[r²SCAN+rVV10] antipolar orthorhombic Pbca Hf0.5Zr0.5O2 with a zinc cation fraction of 6.25% and a compensating oxygen-vacancy concentration of 3.12% of O sites, fully relaxed, single Hf15Zr15Zn2O62 SQS (remark: not checked against measurements): ΔE relative to the polar Pca2_1 phase = -10.3 meV per formula unit
[DFT-r2SCAN] antipolar Pbca phase of ZrO2 with 3.12% of the cations replaced by La, another 3.12% by Ga and 1.56% of the O atoms removed for charge compensation, fully relaxed, single Zr30LaGaO63 SQS (remark: not checked against measurements): ΔE relative to the polar Pca2_1 phase = -12.9 meV per formula unit